Simulation summary

Calculations on the 24 Ga atoms in amorphous InGaZnO4 (defect-free, quenched sample 2) with HSE06 on r²SCAN geometries (remark: such values missed their lab check; a learned potential made the glass) yield a mean size of the quadrupole coupling C_Q of ⁷¹Ga (over all) of 18.6 MHz, a mean size of the quadrupole coupling C_Q of ⁷¹Ga (over the 17 bonded to 4 O) of 18.8 MHz and a mean size of the quadrupole coupling C_Q of ⁷¹Ga (over the 7 bonded to 5 O) of 18.1 MHz.